DFT results

CHGNet 0.3.0 (machine-learned potential) run on hexagonal close-packed Zn (10-11), thickness t = 8.3 Å finished: surface energy per unit area = 0.36 J m-2 [measured: Zn (hcp, P63/mmc): mean surface energy = 0.8 J/m²]
MACE-MPA-0 (machine-learned potential) run on IrSn2 in Fm-3m, (111) surface, 14.7 Å film finished: surface energy per unit area = 0.71 J m-2
PET-OMat-S+D3(BJ) (machine-learned potential) run on monoclinic InSc3N4 (010) in No. 12, thickness t = 6.5 Å finished: surface energy per unit area = 2.67 J m-2
MACE-MPA-0 (machine-learned potential) run on monoclinic ZrO2 (010) in No. 14, thickness t = 10.5 Å finished: surface energy per unit area = 2.12 J m-2 [measured: ZrO2 (monoclinic, P21/c): mean surface energy = 3.4 J/m² (surface enthalpy, anhydrous surface, averaged over facets, calorimetry on nanoparticles)]
DFT (LDA) run on rhombohedral Bi (0001), thickness t = 7.8 Å (remark: doubtful: it includes the strain energy of another functional's geometry) finished: surface energy per unit area = 0.30 J m-2 [measured: Bi (phase not stated): mean surface energy = 0.521 J/m² (512 K, in vacuum or argon)]
DFT-PBEsol run on orthorhombic NiFeB2 (010) in No. 31, thickness t = 15.3 Å (remark: doubtful) finished: surface energy per unit area = 2.82 J m-2
DFT-PBE run on cubic ReTe2 (001) in No. 205, thickness t = 9.8 Å finished: surface energy per unit area = 0.51 J m-2
DFT-r2SCAN run on orthorhombic Bi2InTl (100) in No. 51, thickness t = 7.2 Å (remark: doubtful: it includes the strain energy of another functional's geometry) finished: surface energy per unit area = 0.28 J m-2
rSCAN run on zinc-blende MgSe in F-43m, (110) surface, 10.5 Å film finished: surface energy per unit area = 0.53 J m-2
DFT-PBEsol run on cubic TiSi (110) in No. 225, thickness t = 9.0 Å (remark: doubtful: it includes the strain energy of another functional's geometry) finished: surface energy per unit area = 2.18 J m-2
DFT-r2SCAN run on rock-salt ZrN (001), thickness t = 13.7 Å finished: surface energy per unit area = 1.55 J m-2
DFT-PBEsol run on rock-salt SrTe in Fm-3m, (110) surface, 9.4 Å film finished: surface energy per unit area = 0.62 J m-2
r²SCAN+rVV10 run on orthorhombic NiSi (100) in No. 59, thickness t = 17.7 Å finished: surface energy per unit area = 1.88 J m-2
SevenNet-l3i5 (machine-learned potential) run on rhombohedral GeTe (11-20), thickness t = 6.2 Å finished: surface energy per unit area = 0.41 J m-2
DFT-PBE run on Al2CTe in R3m, (11-20) surface, 9.2 Å film finished: surface energy per unit area = 0.40 J m-2
DFT-PBEsol run on stishovite (SiO2) in No. 136, (100) slab, thickness t = 10.5 Å finished: surface energy per unit area = 1.34 J m-2 [measured: SiO2 (amorphous): mean surface energy = 0.259 J/m² (296 K, surface in air, HF solution calorimetry)]
DFT-PBEsol run on tetragonal Hf2CN (110) in No. 123, thickness t = 4.6 Å finished: surface energy per unit area = 1.97 J m-2
DFT-PBEsol run on orthorhombic Ta2AsP (010) in No. 44, thickness t = 3.4 Å (remark: doubtful: it includes the strain energy of another functional's geometry) finished: surface energy per unit area = 2.05 J m-2
DFT-r2SCAN run on W2CSi in P-6m2, (11-20) surface, 7.4 Å film finished: surface energy per unit area = 2.72 J m-2
DFT-PBE run on orthorhombic Al2InSb3 (010) in No. 44, thickness t = 6.7 Å finished: surface energy per unit area = 0.54 J m-2
MACE-MPA-0 (machine-learned potential) run on rhombohedral Al4PAs2Sb (11-20) in No. 160, thickness t = 6.1 Å finished: surface energy per unit area = 0.59 J m-2
DFT-PBEsol run on NaCl-type CsI (110), thickness t = 11.1 Å finished: surface energy per unit area = 0.15 J m-2
PET-OMat-S (machine-learned potential) run on L11 CuPt (10-10) in No. 166, thickness t = 4.7 Å finished: surface energy per unit area = 1.79 J m-2
DFT (LDA) run on tetragonal NiPtSi2 (110) in No. 99, thickness t = 9.2 Å finished: surface energy per unit area = 0.98 J m-2